Computed values

Task: estimate the DFT (r2SCAN) result for Ba₂EuReO₆ (I4/m, no. 87).
Answer: hyperbolic bandwidth 0.04 eV and interband ε_2 averaged over 800–2500 nm 5.7

Task: estimate the DFT (r2SCAN) result for AgPdTe2 (Pmma).
Answer: hyperbolic bandwidth 0.00 eV and interband ε_2 averaged over 800–2500 nm 43

Q: What does DFT (r2SCAN) give for Mg₃Ag₃Zn₂Ga (P6̄2m, no. 189)?
A: The hyperbolic bandwidth is 0.00 eV and the interband ε_2 averaged over 800–2500 nm is 57.

Q: What does DFT (r2SCAN) give for Y₈NiSe₄S₃ (R3̄m, no. 166)?
A: The hyperbolic bandwidth is 0.00 eV and the interband ε_2 averaged over 800–2500 nm is 25.